First-principles data

According to DD-r2SCANH with spin-orbit coupling, Li7BiS2 [C2/m] has an Eg^dir − Eg (DD-r2SCANH) of 0.12 eV. According to DD-r2SCANH with spin-orbit coupling, Cu3PS4 [Pmn21] has an Eg^dir − Eg (DD-r2SCANH) of 0.09 eV. According to DD-r2SCANH with spin-orbit coupling, SbSe2 [C2/m] has an Eg^dir − Eg (DD-r2SCANH) of 0.36 eV. According to DD-r2SCANH with spin-orbit coupling, the lithium lutetium oxide LiLuO₂ [I4₁/amd] has an Eg^dir − Eg (DD-r2SCANH) of 0.00 eV. According to DD-r2SCANH with spin-orbit coupling, Zn₅S₃F₄ [C222₁] has an Eg^dir − Eg (DD-r2SCANH) of 0.00 eV. At the DD-r2SCANH with spin-orbit coupling level, CuHgSi₃P₅ [C2] shows an Eg^dir − Eg (DD-r2SCANH) of 0.08 eV. According to DD-r2SCANH, the lithium terbium yttrium telluride Li₂TbYTe₄ [P2/m] (remark: 4f levels left out) has an Eg^dir − Eg (DD-r2SCANH) of 0.00 eV. According to DD-r2SCANH with spin-orbit coupling, the strontium magnesium cadmium phosphide SrMgCdP₂ [P2₁/m] has an Eg^dir − Eg (DD-r2SCANH) of 0.09 eV. At the DD-r2SCANH with spin-orbit coupling level, K2BiS2 [P21/c] shows an Eg^dir − Eg (DD-r2SCANH) of 0.00 eV. At the DD-r2SCANH with spin-orbit coupling level, ordered Rb₀.₅K₀.₅Si [P23] shows an Eg^dir − Eg (DD-r2SCANH) of 0.00 eV. At the DD-r2SCANH with spin-orbit coupling level, the potassium copper telluride KCuTe [P6₃/mmc] shows an Eg^dir − Eg (DD-r2SCANH) of 0.00 eV. At the DD-r2SCANH with spin-orbit coupling level, Cs3RbPtTe [Pmc21] shows an Eg^dir − Eg (DD-r2SCANH) of 0.00 eV. According to DD-r2SCANH with spin-orbit coupling, cubic BaZrO₃ has an Eg^dir − Eg (DD-r2SCANH) of 0.23 eV. According to DD-r2SCANH with spin-orbit coupling, Ba2ZrNbO6 [R-3m] has an Eg^dir − Eg (DD-r2SCANH) of 0.32 eV. At the DD-r2SCANH with spin-orbit coupling level, K₃TlNbO₃F₃ [Aem2] shows an Eg^dir − Eg (DD-r2SCANH) of 0.00 eV. At the DD-r2SCANH with spin-orbit coupling level, the yttrium indium selenide YInSe₂ [R-3m] shows an Eg^dir − Eg (DD-r2SCANH) of 0.97 eV. At the DD-r2SCANH with spin-orbit coupling level, Ca₂SbN₃ [C2/m] shows an Eg^dir − Eg (DD-r2SCANH) of 0.00 eV. At the DD-r2SCANH with spin-orbit coupling level, ZnH(OH) [P2₁] shows an Eg^dir − Eg (DD-r2SCANH) of 0.00 eV. At the DD-r2SCANH with spin-orbit coupling level, ordered OsSb₀.₅P₃.₅ [P1] shows an Eg^dir − Eg (DD-r2SCANH) of 0.28 eV. According to DD-r2SCANH with spin-orbit coupling, BiZn₇O₃F₁₃ [P2₁] has an Eg^dir − Eg (DD-r2SCANH) of 0.20 eV. According to DD-r2SCANH with spin-orbit coupling, Al₃NbO₄(PO₄)₂ [C222₁] has an Eg^dir − Eg (DD-r2SCANH) of 0.00 eV. At the DD-r2SCANH with spin-orbit coupling level, Sr4Al6WO16 [I-43m] shows an Eg^dir − Eg (DD-r2SCANH) of 0.00 eV. According to DD-r2SCANH with spin-orbit coupling, Si5As6O25 [P-1] has an Eg^dir − Eg (DD-r2SCANH) of 0.00 eV. At the DD-r2SCANH with spin-orbit coupling level, Ba₂IF₃ [P4/nmm] shows an Eg^dir − Eg (DD-r2SCANH) of 0.00 eV. At the DD-r2SCANH with spin-orbit coupling level, SnSiS4 [I-4] shows an Eg^dir − Eg (DD-r2SCANH) of 0.05 eV. According to DD-r2SCANH with spin-orbit coupling, CuZn2AlSe4 [I-42m] has an Eg^dir − Eg (DD-r2SCANH) of 0.00 eV. According to DD-r2SCANH with spin-orbit coupling, Zn9B2N8 [P213] has an Eg^dir − Eg (DD-r2SCANH) of 0.00 eV. According to DD-r2SCANH with spin-orbit coupling, Ca₅Cu₂Ga₂As₄S₂ [R-3m] has an Eg^dir − Eg (DD-r2SCANH) of 0.00 eV. According to DD-r2SCANH with spin-orbit coupling, Sr₃Al(BO₃)₃ [R-3] has an Eg^dir − Eg (DD-r2SCANH) of 0.12 eV. At the DD-r2SCANH with spin-orbit coupling level, chalcopyrite AgInS₂ [I-42d] shows an Eg^dir − Eg (DD-r2SCANH) of 0.00 eV. According to DD-r2SCANH, SiO₂ [P2₁2₁2₁] has an Eg^dir − Eg (DD-r2SCANH) of 0.00 eV. According to DD-r2SCANH with spin-orbit coupling, the rubidium lithium indium fluoride Rb₂LiInF₆ [Fm-3m] has an Eg^dir − Eg (DD-r2SCANH) of 0.00 eV.